formula & symmetry & case & functional & result \\
\hline
Nb$_{2}$Se$_{9}$ & P$\bar{1}$, triclinic & neutral missing niobium atom, under Nb-rich conditions, 2i site with fractional coordinates 0.08, 0.14, 0.1 & r²SCAN+rVV10 & E$_{f}$ (unrelaxed) 5.54 eV; total magnetic moment change ΔM 1 μB \\
Co$_{5}$B$_{2}$P & I4/mcm, tetragonal & neutral missing cobalt atom, 4c site (0, 0, 0), under Co-rich conditions & r2SCAN meta-GGA & E$_{f}$ (unrelaxed) 0.64 eV; total magnetic moment change ΔM -2.8 μB \\
stillwellite-type LaSiBO$_{5}$ & P3$_{1}$, trigonal & neutral missing silicon atom, silicon-rich environment & r2SCAN meta-GGA & E$_{f}$ (unrelaxed) 15.41 eV; total magnetic moment change ΔM 2 μB \\
Hg5TeS4 & P3m1 & neutral S vacancy, site 1b at 1/3 2/3 0.98, S-rich & r²SCAN+rVV10 & E$_{f}$ (unrelaxed) 2.70 eV \\
wurtz-stannite MnCu$_{2}$SiSe$_{4}$ & - & neutral missing selenium atom, lattice site 2a (0 0.65 0.62), μ_Se at the Se-rich limit & r2SCAN meta-GGA & E$_{f}$ (unrelaxed) 3.80 eV; total magnetic moment change ΔM 0.0 μB \\
Ca6GaN5 & P63/mcm & neutral Ga vacancy, Ga-rich & r2SCAN meta-GGA & E$_{f}$ (unrelaxed) 5.95 eV; total magnetic moment change ΔM 1 μB \\
Ti$_{2}$Bi$_{2}$Sr$_{2}$OF$_{2}$ & I4/mmm, tetragonal & neutral missing titanium atom, titanium-rich environment & r2SCAN meta-GGA & E$_{f}$ (unrelaxed) 2.64 eV; total magnetic moment change ΔM 1 μB \\
IrSn2 & Fm-3m & neutral Ir vacancy, Ir-rich & r2SCAN meta-GGA & E$_{f}$ (unrelaxed) 1.56 eV; total magnetic moment change ΔM 0.0 μB \\
BaAlBO$_{3}$F$_{2}$ & P$\bar{6}$2c, hexagonal & neutral missing oxygen atom, oxygen-rich environment & r2SCAN meta-GGA & E$_{f}$ (unrelaxed) 7.09 eV; total magnetic moment change ΔM 0.0 μB \\
CaNb2O4 & Pbcm & neutral O vacancy, site 4d at 0.49 0.64 0.25, O-rich & r2SCAN meta-GGA & E$_{f}$ (unrelaxed) 5.98 eV; total magnetic moment change ΔM 0.0 μB \\
AuCu3-type UGe$_{3}$ & - & neutral missing germanium atom, germanium-rich environment & r2SCAN meta-GGA & E$_{f}$ (unrelaxed) 0.78 eV; total magnetic moment change ΔM 0.8 μB \\
Ni$_{8}$GeSi$_{7}$ & P$\bar{1}$, triclinic & neutral missing germanium atom, germanium-rich environment & r2SCAN meta-GGA & E$_{f}$ (unrelaxed) 1.58 eV; total magnetic moment change ΔM 0.0 μB \\
IrCa$_{4}$O$_{6}$ & R$\bar{3}$c, rhombohedral & neutral missing calcium atom, lattice site 6a (0 0 0.25), μ_Ca at the Ca-rich limit & r2SCAN meta-GGA & E$_{f}$ (unrelaxed) 6.21 eV; total magnetic moment change ΔM 2 μB \\
calcite-type ScBO$_{3}$ & - & neutral missing boron atom, boron-rich environment & r2SCAN meta-GGA & E$_{f}$ (unrelaxed) 11.37 eV; total magnetic moment change ΔM 1 μB \\
NbSnS$_{2}$ & P6$_{3}$/mmc, hexagonal & neutral missing niobium atom, niobium-rich environment & r2SCAN meta-GGA & E$_{f}$ (unrelaxed) 5.37 eV; total magnetic moment change ΔM 0.0 μB \\
SrZnO2 & Pnma & neutral Zn vacancy, Zn-rich & r2SCAN meta-GGA & E$_{f}$ (unrelaxed) 6.03 eV \\
ScMn6Sn6 & P6/mmm & neutral Mn vacancy, Mn-rich & r2SCAN meta-GGA & E$_{f}$ (unrelaxed) 0.80 eV; total magnetic moment change ΔM 2.8 μB \\
InLaO$_{3}$ & P6$_{3}$cm, hexagonal & neutral missing oxygen atom, 6c site (0.35, 0, 0.43), under O-rich conditions & r2SCAN meta-GGA & E$_{f}$ (unrelaxed) 5.01 eV; total magnetic moment change ΔM 0.0 μB \\
Ni$_{3}$Y$_{2}$Si$_{5}$ & Ibam, orthorhombic & neutral missing nickel atom, lattice site 4a (0 0 0.25), μ_Ni at the Ni-rich limit & r2SCAN meta-GGA & E$_{f}$ (unrelaxed) 2.16 eV; total magnetic moment change ΔM 0.0 μB \\
Al$_{4}$CdSb$_{4}$S & R3m, rhombohedral & neutral missing sulfur atom, sulfur-rich environment & r²SCAN+rVV10 & E$_{f}$ (unrelaxed) 4.03 eV; total magnetic moment change ΔM 0.0 μB \\
Nd$_{2}$La$_{2}$H & P4/mmm, tetragonal & neutral missing lanthanum atom, lanthanum-rich environment & r²SCAN+rVV10 & E$_{f}$ (unrelaxed) 1.80 eV \\
Mn$_{3}$Ba$_{2}$Sb$_{2}$O$_{2}$ & I4/mmm, tetragonal & neutral missing barium atom, barium-rich environment & r2SCAN meta-GGA & E$_{f}$ (unrelaxed) 4.30 eV; total magnetic moment change ΔM 0.0 μB \\
CuLaSb$_{2}$ & P4/nmm, tetragonal & neutral missing lanthanum atom, lanthanum-rich environment & r²SCAN+rVV10 & E$_{f}$ (unrelaxed) 5.12 eV; total magnetic moment change ΔM 0.0 μB \\
chalcopyrite InGaP2 & I-42d & neutral In vacancy, In-rich & r2SCAN meta-GGA & E$_{f}$ (unrelaxed) 4.71 eV \\